First-principles data

Be2Sn3Se3S3Cl4(001) slab (P-1) by r²SCAN -> surface energy per unit area 0.01 J m-2
PbGe51(100) slab (P1) by r²SCAN (remark: may be polar) -> surface energy per unit area 0.99 J m-2
ZnBe4Se4S(001) slab (P21) by r²SCAN+rVV10 -> surface energy per unit area 0.62 J m-2
Lu2SnO(150) slab (Cmcm) by r²SCAN -> surface energy per unit area 1.04 J m-2
nickel nitrate (Ni(NO3)2) (I41/a), (110)-oriented surface by r²SCAN+U+rVV10 -> surface energy per unit area 0.40 J m-2
Ti15Sn4WO40(011) slab (P1) by r²SCAN (remark: may be polar) -> surface energy per unit area 1.08 J m-2
Zr5AgIn2 (I4/mcm), (210) surface by r²SCAN -> surface energy per unit area 1.56 J m-2
CuPO3(001) slab (I-4) by r²SCAN -> surface energy per unit area 0.39 J m-2
CsBiO2 (Pbcm), (100) surface by r²SCAN+rVV10 -> surface energy per unit area 0.17 J m-2
Ag3PbZn2O6(100) slab (C2/m) by r²SCAN -> surface energy per unit area 0.63 J m-2
γ-calcium metaphosphate(10-1) slab (Cc) by r²SCAN -> surface energy per unit area 0.85 J m-2
Al15WO24(0001) slab (R32) by r²SCAN -> surface energy per unit area 1.80 J m-2
Lu2Mo3O12 (C2/c), (110) surface by r²SCAN -> surface energy per unit area 0.50 J m-2
BiNiFeSbS2(021) slab (P21) by r²SCAN+rVV10 -> surface energy per unit area 0.80 J m-2
Sc4MgCu4Zn (P4/m), (120) surface by r²SCAN -> surface energy per unit area 1.42 J m-2
ThTaN3(101) slab (Pnma) by r²SCAN -> surface energy per unit area 1.74 J m-2
KNbTeO6(102) slab (P41) by r²SCAN (remark: may be polar) -> surface energy per unit area 1.00 J m-2
TiSb2 (I4/mcm), (112) surface by r²SCAN -> surface energy per unit area 0.84 J m-2
tetragonal thallium indium ditelluride(100) slab by r²SCAN -> surface energy per unit area 0.18 J m-2
TcRu3O(0001) slab (P-3m1) by r²SCAN -> surface energy per unit area 0.04 J m-2
Er2GeI2(0001) slab (R-3m) by r²SCAN+rVV10 -> surface energy per unit area 0.12 J m-2
CaSi2B2O8 (P-1), (1-10) surface by r²SCAN -> surface energy per unit area 0.64 J m-2
Fe2PdCu(001) slab (P4mm) by r²SCAN -> surface energy per unit area 1.89 J m-2
B8 barium oxide(11-24) slab by r²SCAN+rVV10 -> surface energy per unit area 0.80 J m-2
(CO2)(SO2F2) (P-421m), (110)-oriented surface by r²SCAN+rVV10 -> surface energy per unit area 0.12 J m-2
LuPa3N4(112) slab (P4/nmm) by r²SCAN -> surface energy per unit area 1.83 J m-2
Sc2HfN3(110) slab (P4/nmm) by r²SCAN -> surface energy per unit area 1.51 J m-2
Ag23S8Br8Cl(021) slab (Pm) by r²SCAN (remark: perhaps lowered by a distortion) -> surface energy per unit area 0.25 J m-2
Ca4Ga6O12(O2) (Cmc21), (130)-oriented surface by r²SCAN (remark: perhaps lowered by a distortion) -> surface energy per unit area 1.20 J m-2
LiMgMnIn13GaAs16(01-1) slab (P1) by r²SCAN+rVV10 -> surface energy per unit area 0.71 J m-2
CuHg2GaS4 (I-4), (103) surface by r²SCAN -> surface energy per unit area 0.43 J m-2
Cs13NaMgGe16(001) slab (P21/c) by r²SCAN (remark: perhaps lowered by a distortion) -> surface energy per unit area 0.23 J m-2